Calculations on the gas-phase oxidative addition Rh(hfac)(CO) + N2H4 → Rh(hfac)(NH2)2(CO) (hfac: hexafluoroacetylacetonate) with ωB97M-V//ωB97X-D3(BJ) (remark: this method missed its lab check on transition metals' reaction enthalpies) yield a reaction enthalpy at 298 K of -111.5 kJ/mol, a Gibbs energy of reaction at 100 °C and 1 bar of -47.7 kJ/mol, a Gibbs energy of reaction at 200 °C and 1 bar of -30.7 kJ/mol, a Gibbs energy of reaction at 300 °C and 1 bar of -14.1 kJ/mol and a Gibbs energy of reaction at 400 °C and 1 bar of 2.3 kJ/mol.
Calculations on MoO(CH3)Cl3 + Al(CH3)3 → MoO(CH3)2Cl2 + Al(CH3)2Cl (gas-phase ligand exchange) with PW6B95-D3(BJ)//ωB97X-D3(BJ) (remark: not checked against measurements) yield a reaction enthalpy at 298 K of -70.2 kJ/mol.